Simulation summary

According to r2SCAN with independent particles and HSE06's gap, BaIn2Se4 [P4/nbm] (gap: HSE06, wavelength: 589, thickness: 500) has an ε∞ (IPA) of 5.70.